## NaLiWCl6 (P-31c)
hybrid DFT (HSE06) results
theoretical Eg^dir: 1.45 eV

## MnH2I2 (C2/m)
hybrid DFT (HSE06) results
theoretical Eg^dir: 4.07 eV
theoretical band gap in the presence of spin-orbit coupling: 2.95 eV

## Na2PbP2O7 (P-1)
GW (G₀W₀@r²SCAN) results
theoretical Eg^dir: 7.02 eV
quasiparticle weight at the valence band maximum: 0.81
Z(CBM): 0.85
theoretical band gap in the presence of spin-orbit coupling: 6.70 eV
theoretical lowest direct bandgap including spin-orbit interaction: 6.70 eV

## Rb3BiPu2O9 (P3m1)
DFT (r2SCAN) results
theoretical Eg^dir: 1.06 eV
theoretical band gap in the presence of spin-orbit coupling: 0.78 eV

## LiNdTiO4 (P4/nmm)
GW (G₀W₀@r²SCAN) results
remark: 4f levels left out
theoretical Eg^dir: 4.72 eV
quasiparticle weight at the valence band maximum: 0.75
Z(CBM): 0.76

## Cs2KMn3Cl9 (R3m)
hybrid DFT (HSE06) results
theoretical Eg^dir: 5.30 eV

## NiAlS2 (I2_12_12_1)
hybrid DFT (HSE06) results
theoretical Eg^dir: 2.05 eV

## C2H12Cl6N6Sn (C2/c)
hybrid DFT (HSE06) results
theoretical Eg^dir: 4.18 eV
theoretical band gap in the presence of spin-orbit coupling: 4.13 eV
theoretical lowest direct bandgap including spin-orbit interaction: 4.18 eV

## Ac2ZnCoO6 (Fm-3m)
r²SCAN+U results
theoretical Eg^dir: 1.38 eV
theoretical band gap in the presence of spin-orbit coupling: 1.05 eV

## KTl5Br6 (C2/m)
hybrid DFT (HSE06) results
theoretical Eg^dir: 3.20 eV
theoretical band gap in the presence of spin-orbit coupling: 2.93 eV
theoretical lowest direct bandgap including spin-orbit interaction: 2.94 eV

## Cs2RhCl6 (Fm-3m)
hybrid DFT (HSE06) results
theoretical Eg^dir: 1.59 eV

## C6O10N10F2 (P21/c)
hybrid DFT (HSE06) results
theoretical Eg^dir: 3.91 eV
theoretical band gap in the presence of spin-orbit coupling: 3.91 eV